Simulation summary

Si0.5Ge0.5(100)-(2×1), with one H on each dimer atom, then modified (added HF: 3.3 per nm²), recoil ejection of SiF3 from the surface, kick along the outward normal to the group SiF3 as a whole, which has 1 Si-Ge bond to the surface and whose Si lies 1.40 Å below the highest atom, 1.22 nm² cell at 0 K, one trajectory after a recoil of 4.517 eV | r2SCAN molecular dynamics | rise of the SiF3 (at 16.3 fs): 0.51 Å | rise of the SiF3 (at 34.3 fs): 1.02 Å | rise of the SiF3 (at 55.3 fs): 1.52 Å | rise of the SiF3 (at 80.8 fs): 2.01 Å | rise of the SiF3 (at 115.3 fs): 2.51 Å | rise of the SiF3 (at 164.8 fs): 3.01 Å
gas-phase ligand exchange MoHCp(CO)3 + AlH3 → MoH2(CO)3 + AlH2Cp | transition-state theory with Eckart tunneling on ωB97M-V//ωB97X-D3(BJ) (remark: not checked against measurements; in ωB97M-V at 300 °C it's limited by the products' separation, so only an upper bound; a species has a lower, rearranged form) | log10 of the rate constant in cm³ molecule⁻¹ s⁻¹ (100 °C, high-pressure limit): -41.6 | log10 of the rate constant in cm³ molecule⁻¹ s⁻¹ (200 °C, high-pressure limit): -34.2 | log10 of the rate constant in cm³ molecule⁻¹ s⁻¹ (300 °C, high-pressure limit): -29.4 | log10 of the rate constant in cm³ molecule⁻¹ s⁻¹ (400 °C, high-pressure limit): -26.0
gaseous Ge(dmamp), name: (1-dimethylamino-2-methyl-2-propoxo)germanium | ωB97M-V//ωB97X-D3(BJ) | Ge 4p share of the orbital emptied by vertical ionization: 88 % | O 2p share of the orbital emptied by vertical ionization: 7 % | root-mean-square radius of the orbital emptied by vertical ionization: 1.8 Å
monoclinic zirconium dioxide (P21/c, No. 14), oxygen self-interstitial, charge +1, spin 1/2, about C1 symmetry, nucleus: Zr with 8 O at 2.05 to 2.79 Å, 2.79 Å from the atom with the most spin | HSE06 (remark: this charge is never the stable one; the isotropic part is numerically unsure by about 3 MHz; the isotropic part lacks core polarization) | principal ⁹¹Zr hyperfine value (smallest in size): -1.75 MHz | principal ⁹¹Zr hyperfine value (middle in size): -2.70 MHz | principal ⁹¹Zr hyperfine value (largest in size): -8.41 MHz